Simulation summary

[r²SCAN+rVV10] Ge(110), with one H on each top Ge atom, after adsorbing 17.7 O per nm², 1.36 nm² cell (remark: a rebuilt layer, which a real surface needn't reach; from a provisional projection): ICOHP(O-Ge), mean for added O bonded to 3 Ge = -5.00 eV, ICOBI-derived mean bond order of O–Ge bonds formed by added O having 3 Ge in the first coordination shell = 0.51